First-principles data

[transition-state theory on r2SCAN+rVV10] clean Si(001)-(2×1), reaction SbH3(g) → SbH2* + H* (dissociative adsorption; SbH2 goes to the Si atom and H to the Ge atom) at the two atoms of one dimer (bare Si and bare Ge), in-plane supercell area 2.36 nm² (remark: this method missed its lab check on barriers; a lower path may exist): lg(r/s⁻¹) per free surface site, gas → TS, 1 Torr, 600 °C = 4.4, lg(r/s⁻¹) per free surface site, gas → TS, 1 Torr, 800 °C = 4.1, lg(r/s⁻¹) per free surface site, gas → TS, 1 Torr, 1000 °C = 3.9, log10(k/s⁻¹) from the adsorbed state at 400 °C = 8.1, log10(k/s⁻¹) from the adsorbed state at 600 °C = 9.0, log10(k/s⁻¹) from the adsorbed state at 800 °C = 9.7
[transition-state theory on rev-vdW-DF2//r2SCAN+rVV10] Cl-terminated Si(100)-(2×1) (one Cl per dimer atom), etch step Cl2(g) → Cl (on a further Si) + Cl (on a further Si), with the surface's Si-Si parted (the first reaction of Cl2 near the C-Si back bond of (*Si)2CCl2; once the site has reacted with 1 Cl2; C in place of the reacting Si atom), A_cell = 1.18 nm² (remark: r2SCAN+rVV10 missed its lab check on barriers; another bond may react more easily; includes the strain of a crowded layer): common logarithm of the rate in s⁻¹ per empty site for crossing the barrier from the gas at 1 Torr and 25 °C = -4.3, common logarithm of the rate in s⁻¹ per empty site for crossing the barrier from the gas at 1 Torr and 250 °C = -1.5, common logarithm of the rate in s⁻¹ per empty site for crossing the barrier from the gas at 1 Torr and 600 °C = 0.1, log10(k/s⁻¹) for barrier crossing from the adsorbed state at 25 °C = 1.9, log10(k/s⁻¹) for barrier crossing from the adsorbed state at 250 °C = 6.0
[transition-state theory on rev-vdW-DF2//r2SCAN+rVV10] α-quartz SiO2(0001) slab at a geminal hydroxyl coverage of 9.7 OH/nm², etch step (*O)2SiF2 + PF3(g) → (*O)SiF3 + *OPF2 (PF3 breaking the Si-O back bond), A_cell = 1.44 nm² (remark: r2SCAN+rVV10 missed its lab check on barriers): common logarithm of the rate in s⁻¹ per empty site for crossing the barrier from the gas at 1 Torr and 25 °C = -45.6, common logarithm of the rate in s⁻¹ per empty site for crossing the barrier from the gas at 1 Torr and 250 °C = -25.9, common logarithm of the rate in s⁻¹ per empty site for crossing the barrier from the gas at 1 Torr and 600 °C = -15.2, log10(k/s⁻¹) for barrier crossing from the adsorbed state at 25 °C = -37.7, log10(k/s⁻¹) for barrier crossing from the adsorbed state at 250 °C = -17.0
[transition-state theory on HSE06-D3(BJ)//r2SCAN+rVV10] H-terminated 4H-SiC(000-1), reaction SiH2(g) + H* → SiH3* (insertion in a surface bond) at a surface C atom, in-plane supercell area 0.98 nm² (remark: not checked against measurements; a structure isn't fully relaxed): lg(r/s⁻¹) per free surface site, gas → TS, 1 Torr, 1100 °C = 2.9, lg(r/s⁻¹) per free surface site, gas → TS, 1 Torr, 1350 °C = 3.0, lg(r/s⁻¹) per free surface site, gas → TS, 1 Torr, 1600 °C = 3.0
[transition-state theory on rev-vdW-DF2//r2SCAN+rVV10] Cl-terminated Ge(001)-(2×1) except at the reaction site, reaction Si2H6(g) → Si2H5* + H* (dissociative adsorption) at the two atoms of one dimer (bare Ge and bare Ge), in-plane supercell area 2.56 nm² (remark: r2SCAN+rVV10 missed its lab check on barriers): lg(r/s⁻¹) per free surface site, gas → TS, 1 Torr, 300 °C = 1.1, lg(r/s⁻¹) per free surface site, gas → TS, 1 Torr, 400 °C = 1.2, lg(r/s⁻¹) per free surface site, gas → TS, 1 Torr, 500 °C = 1.3, log10(k/s⁻¹) from the adsorbed state at 300 °C = 5.6, log10(k/s⁻¹) from the adsorbed state at 400 °C = 6.7, log10(k/s⁻¹) from the adsorbed state at 500 °C = 7.5
[transition-state theory on rev-vdW-DF2//r2SCAN+rVV10] β-Si3N4(0001) with 6.0 NH2 and 6.0 NH per nm², etch step (*N)2(*NH)Si(OCH3) + HF(g) → (*N)2(*NH)SiF + CH3OH(g) (HF replacing OCH3), 1.50 nm² cell (remark: r2SCAN+rVV10 missed its lab check on barriers): common logarithm of the rate in s⁻¹ per empty site for crossing the barrier from the gas at 1 Torr and 250 °C = -8.8, common logarithm of the rate in s⁻¹ per empty site for crossing the barrier from the gas at 1 Torr and 600 °C = -4.3, log10(k/s⁻¹) for barrier crossing from the adsorbed state at 25 °C = -17.4, log10(k/s⁻¹) for barrier crossing from the adsorbed state at 250 °C = -4.6, log10(k/s⁻¹) for barrier crossing from the adsorbed state at 600 °C = 2.2